Calculated properties

Crystal	Space group	System	Functional	Remark	Result
Si3≡C• dangling bond near the SiO2/4H-SiC polar-face interfaces, model 3	-	0.8 Å into the 4H-SiC from interface 2, the C face, (000-1), of 4H-SiC against SiO2, total charge 0, reaction: C• + H2 → C-H + H	HSE06	one path at one site in one model; this method missed its lab check	energy of the initial state with respect to the neutral dangling bond plus free H2 0.24 eV; apparent activation energy relative to the separated neutral dangling bond and gas-phase H2 0.44 eV; ΔEFS vs. DB⁰ + H2(g) 0.17 eV; ΔE(∞), reactants and products each at infinite separation 0.02 eV
wurtzite AlN	P63mc	Ca on Al's site next to Li on Al's site, charge -2, spin 1/2, about Cs symmetry, nucleus: Al with 4 N at 1.88 to 1.91 Å, 3.21 Å from the atom with the most spin	HSE06	the isotropic part lacks core polarization	isotropic ²⁷Al HFCC 1.02 MHz; ²⁷Al anisotropic hyperfine constant b (A∥ = a + 2b) 0.63 MHz
zirconium on the silicon site near the interface of o-Hf0.5Zr0.5O2(100) on a-SiO2	-	1.1 Å into the amorphous SiO2 from interface 1, at a site bonded to 4 O	TASK	one site in one model; involves a charge at which the stack's own anions bond to each other; the same calculation in HSE06 missed its lab check	Et − EV (+2/0, o-Hf0.5Zr0.5O2) 0.50 eV
CoSi2	Fm-3m	Ni on Co's site near Co on Si's site	r²SCAN	-	relaxation volume V_rel calculated with a supercell of 192 lattice sites 1.1 Å3; separation between the defect atom and its nearest Co neighbour 2.32 angstrom; net atomic charge of the Ni defect atom from Bader analysis -1.01 e
reaction NiCp(NO)* → Ni(cyclo[CCHCHCHCH])(NO)* + H* on Ni-terminated δ-Ni2Si(100) (axes b < a < c) precovered with 15.3 Si per nm²	-	1.05 nm² cell	RPBE//rev-vdW-DF2	a lower path, on which other bonds change too, may exist	energy barrier for the surface reaction from the adsorbed initial state 2.52 eV; apparent activation energy relative to the gas-phase reactant 1.51 eV
adsorbate-free Ge(100) with buckled Ge-Ge dimers in a p(2×2) arrangement	-	C atom (bonded to 2 C and O) of intact adsorbed hexafluoroacetylacetone (enol), coverage 0.78 per nm²	r2SCAN ΔSCF on r2SCAN+rVV10 geometries	not checked against measurements	initial-state part of the C 1s shift (relative to C bonded to O and 2 C in gaseous Hhfac, 1.23, 1.43 and 1.54 Å from its heavy neighbours) -1.32 eV
gas-phase abstraction Mo((CH3)3CN)2Cl2 + CH3 → Mo(CH3C(CH2)(CH3)N)((CH3)3CN)Cl2 + CH4	-	-	ωB97M-V//ωB97X-D3(BJ)	-	ratio of the Eckart tunneling-corrected to the uncorrected rate constant for the highest TS at 100 °C 14; ratio of the Eckart tunneling-corrected to the uncorrected rate constant for the highest TS at 200 °C 4.5; ratio of the Eckart tunneling-corrected to the uncorrected rate constant for the highest TS at 300 °C 2.7; ratio of the Eckart tunneling-corrected to the uncorrected rate constant for the highest TS at 400 °C 2
luzonite-type Ga0.75Al0.25As	-	interstitial ruthenium, an ordered alloy	r²SCAN	-	shortest Ru–Al bond length, q = +2 2.55 angstrom; shortest Ru–Al bond length, q = +1 2.53 angstrom; shortest Ru–Al bond length, q = 0 2.51 angstrom
amorphous indium zinc oxide with an atomic In:Zn ratio of 1:1	-	Zn atom (bonded to 4 O at 1.93 to 2.08 Å), defect-free, quenched sample 6	HSE06 on r2SCAN geometries	such values missed their lab check; a learned potential made the glass	electric quadrupole interaction constant C_Q(⁶⁷Zn) -21.1 MHz
bare Ir(111)	-	ordered monolayer of the carboxylic acid C7HF5O2 (R-COOH → RCOO* + ½ H2, R = pentafluorophenyl), 3.93 molecules per nm², 2 per cell	rev-vdW-DF2	this kind of calculation missed its lab check	monolayer height, measured from the uncoated surface's highest atom to the molecules' highest atom with H omitted 8.3 angstrom
oxidation of Si(OH)-H at its Si-H bond, on an edge of an H-capped ten-atom cage cluster of silicon mimicking the (100) face, by H2O2 with HCl in aqueous solution	-	3 further explicit waters, etchant at 1 mol/L, its parts already together, an alternative to the lowest path found, one-step oxidation	ωB97M-V/SMD//B3LYP-D4	this method missed its lab check; probably too high, as this functional overestimates saddles with a long O-O bond	effective activation Gibbs energy at 25 °C (maximum rise above the lowest preceding minimum, reactants included) 115.0 kJ mol⁻¹
gaseous Hf(OMe)4(SMe2)	-	name: (dimethyl sulfide)tetramethoxohafnium	G0W0@ωB97X-D3(BJ)//ωB97X-D3(BJ)	not checked against measurements	negative of the energy of occupied level 19 relative to vacuum, counted from the highest, degenerate levels grouped 23.1 eV; negative of the energy of occupied level 20 relative to vacuum, counted from the highest, degenerate levels grouped 25.8 eV; negative of the energy of occupied level 21 relative to vacuum, counted from the highest, degenerate levels grouped 29.5 eV